Simulation summary

1. Pt₂Si (space group I4/mmm, no. 139), Pt excess of 0.2 at.%: r2SCAN + dilute-defect thermodynamics (remark: this method missed its lab check on diffusion in compounds) c-axis effective activation energy for diffusion mediated by Pt vacancies at 300 °C, E_f + Em 3.57 eV, effective activation energy of Pt interstitial diffusion along the c axis at 300 °C (formation + migration) 3.30 eV